DFT results

CdFeO3 (space group P-1, No. 2), double counting: following, kelvin: 600
functional: PBEsol+DMFT at 600 K
magnetic ions' share of the states at the poorer edge of that gap: 44 %

CdRuBr6 (space group C2, No. 5), double counting: following, kelvin: 600
functional: PBEsol+DMFT at 600 K
magnetic ions' share of the states at the poorer edge of that gap: 0.0 %

LaFeO4 (space group I41/amd, No. 141), double counting: following, kelvin: 600
functional: PBEsol+DMFT at 600 K
magnetic ions' share of the states at the poorer edge of that gap: 44 %

FeV2SbO8 (space group Immm, No. 71), double counting: following, kelvin: 600
functional: PBEsol+DMFT at 600 K
magnetic ions' share of the states at the poorer edge of that gap: 72 %